Calculated properties

formula, method, remark, density [g/cm³], rough bulk modulus [GPa]
amorphous Ta50N32O18, r2SCAN meta-GGA, not checked against measurements; a learned potential made the glass, 13.16, 230